{"compound": "monoclinic CuIMnS", "space_group": "Cc", "method": "HSE06 hybrid DFT", "computed band-gap energy [eV]": 3.0}
{"compound": "Ruddlesden-Popper Mo2O7Sr3", "space_group": "I4/mmm", "method": "r2SCAN meta-GGA", "computed band-gap energy [eV]": 0.0}
{"compound": "rhombohedral CsO2Tl", "space_group": "R-3m", "method": "an optimally tuned hybrid with spin-orbit coupling", "computed band-gap energy [eV]": 2.5}
{"compound": "monoclinic Br3Lu2O3Sb", "space_group": "C2/m", "method": "HSE06 hybrid DFT", "computed band-gap energy [eV]": 2.8}
{"compound": "cubic germanium(II) telluride", "space_group": "P213", "method": "HSEsol", "computed band-gap energy [eV]": 0.4, "measured": "GeTe (amorphous): optical gap = 0.7 eV (298 K, Tauc extrapolation, optical absorption)"}
{"compound": "orthorhombic BMnRe", "space_group": "Fmmm", "method": "r2SCAN meta-GGA", "computed band-gap energy [eV]": 0.0}
{"compound": "cubic Cl6Cs2InY", "space_group": "Fm-3m", "method": "HSE06 hybrid DFT", "computed band-gap energy [eV]": 4.0}
{"compound": "cubic NaO2Sm", "space_group": "Fd-3m", "method": "HSE06 hybrid DFT", "remark": "4f levels left out", "computed band-gap energy [eV]": 5.3}
{"compound": "hexagonal S3SeV4", "space_group": "P-6m2", "method": "r2SCAN meta-GGA", "computed band-gap energy [eV]": 1.1}
{"compound": "rhombohedral NaScSe2", "space_group": "R-3m", "method": "HSE06 hybrid DFT", "computed band-gap energy [eV]": 2.2}
{"compound": "orthorhombic silver gallate", "space_group": "Pna21", "method": "GGA-PBE", "computed band-gap energy [eV]": 0.3, "measured": "band gap = 2.1 eV (β)"}
{"compound": "MnPdP", "space_group": "P-62m", "method": "r2SCAN meta-GGA", "computed band-gap energy [eV]": 0.0}